LaBiSc2O6 [P-3m1] by AM05 -> calculated direct gap Eg,dir 2.231 eV
GaN [P63/mmc] by r²SCAN -> calculated direct gap Eg,dir 2.053 eV [expt.: GaN (P63mc): band gap = 3.4 eV (bulk)]
SrAl2HfO6 [R32] by GGA-PBE -> calculated direct gap Eg,dir 3.648 eV
Mg2CdZnO4 [P3m1] by r²SCAN -> calculated direct gap Eg,dir 1.164 eV
frankdicksonite (BaF2) by GGA-PBE -> calculated direct gap Eg,dir 6.723 eV [expt.: smallest direct gap = 11.0 eV (fluorite, single crystal, Γ15-Γ1 interband transition, above exciton peak, reflection spectra)]
InGaAl2N4 [Cm] by HSE06@PBE -> calculated direct gap Eg,dir 2.928 eV
ScAl3N4 [Pm-3m] by r2SCAN0 -> calculated direct gap Eg,dir 4.525 eV
YScO3 [I4/mcm] by GGA-PBEsol -> calculated direct gap Eg,dir 2.985 eV
3R-MoS2 by HSEsol -> calculated direct gap Eg,dir 2.316 eV
AlGaN2 [R-3m], at the lattice parameters of ScGaN2 by revPBE -> calculated direct gap Eg,dir 1.187 eV
HgZnS2 [P3m1], -1.6% biaxial strain in the (0001) plane by PBE0@PBE -> calculated direct gap Eg,dir 1.879 eV
4H-ZnS, -0.8% isotropic strain within the (10-10) plane by HSE06@PBE -> calculated direct gap Eg,dir 3.494 eV [expt.: unstrained ZnS (4H, P63mc): band gap = 3.85 eV]